First-principles data

Task: estimate the r²SCAN result for a randomly substituted solid solution of Ag2Zn0.75Fe0.25SiS4 (space group Pc, monoclinic).
Answer: site-averaged size of the atomic-sphere spin moment on iron 3.26 μ_B

Q: What does r²SCAN give for a randomly substituted solid solution of Cu2Cd0.25Fe0.75GeSe4 (space group I-42m, tetragonal)?
A: The site-averaged size of the atomic-sphere spin moment on iron is 3.28 μ_B.

Task: estimate the r²SCAN result for a randomly substituted solid solution of Pb0.5Fe0.5Pt3 (space group Pm-3m, cubic).
Answer: site-averaged size of the atomic-sphere spin moment on iron 3.68 μ_B and site-averaged size of the atomic-sphere spin moment on platinum 0.08 μ_B

Q: What does r²SCAN give for a randomly substituted solid solution of Pt0.508Fe0.492 (space group Fm-3m, cubic)?
A: The site-averaged size of the atomic-sphere spin moment on iron is 3.22 μ_B and the site-averaged size of the atomic-sphere spin moment on platinum is 0.36 μ_B.

Task: estimate the r2SCAN+U result for a randomly substituted solid solution of Sn0.25V0.75O2 (space group Pmma, orthorhombic) (remark: The cell didn't keep the structure that is given, since the atoms of one kind of site moved 0.18 Å together, so its values are those of a distorted form).
Answer: site-averaged size of the atomic-sphere spin moment on vanadium 0.83 μ_B

Q: What does r²SCAN give for a randomly substituted solid solution of Gd0.75Sc1.25O3 (space group Ia-3, cubic)?
A: The site-averaged size of the atomic-sphere spin moment on gadolinium is 6.82 μ_B.

Task: estimate the r2SCAN+U result for a random alloy of CaV1.25Al0.75O4 (space group Pnma).
Answer: site-averaged size of the atomic-sphere spin moment on vanadium 1.50 μ_B

Task: estimate the r²SCAN result for a randomly substituted solid solution of Cr1.5Ti0.5GeC (space group P6_3/mmc, hexagonal).
Answer: site-averaged size of the atomic-sphere spin moment on chromium 1.88 μ_B, site-averaged size of the atomic-sphere spin moment on titanium 0.08 μ_B and site-averaged size of the atomic-sphere spin moment on germanium 0.06 μ_B

Task: estimate the r²SCAN result for a randomly substituted solid solution of Rh0.508Co0.492 (space group Fm-3m, cubic).
Answer: site-averaged size of the atomic-sphere spin moment on rhodium 0.73 μ_B and site-averaged size of the atomic-sphere spin moment on cobalt 2.16 μ_B

Task: estimate the r²SCAN result for a random alloy of Ni2.25Fe0.75Ge (space group Pm-3m).
Answer: site-averaged size of the atomic-sphere spin moment on nickel 0.13 μ_B, site-averaged size of the atomic-sphere spin moment on iron 2.71 μ_B and site-averaged size of the atomic-sphere spin moment on germanium 0.05 μ_B

Q: What does r²SCAN give for a randomly substituted solid solution of Bi1.75Gd0.25Sn2O7 (space group Fd-3m, cubic) (remark: The cell didn't keep the structure that is given, since the atoms of one kind of site moved 0.34 Å together, so its values are those of a distorted form)?
A: The site-averaged size of the atomic-sphere spin moment on gadolinium is 6.85 μ_B.

Task: estimate the r²SCAN result for a random alloy of GdGa0.25Sc0.75O3 (space group Pnma).
Answer: site-averaged size of the atomic-sphere spin moment on gadolinium 6.85 μ_B